| Compound | System | Functional | Remark | net GPC (Ir, 200 °C) [atoms/nm²] | net GPC (Si, 200 °C) [atoms/nm²] | net GPC (Ir, 300 °C) [atoms/nm²] | net GPC (Si, 300 °C) [atoms/nm²] | net GPC (Ir, 400 °C) [atoms/nm²] | net GPC (Si, 400 °C) [atoms/nm²] |
|---|---|---|---|---|---|---|---|---|---|
| thermal ALD of IrSi on Si-terminated IrSi(011) (axes b < a < c) from Ir(EtCp)(cod), then SiH2I2 | doses: 10 Pa for 2 s then 100 Pa for 10 s, with 5 s purges, cod: 1,5-cyclooctadiene | a mean-field microkinetic model on r2SCAN+rVV10//rev-vdW-DF2 (worse than guessing on published processes) | this model missed its lab check; growth from the precursor alone may be false; the model has no sink for the precursor's carbon, so any that stays limits growth; some by-products' volatility is assumed; no growth of IrSi, with solid SiC favoured; that may be false, as this functional puts deposition too far uphill | 0.00 | 0.00 | 0.00 | 0.00 | 0.00 | 0.00 |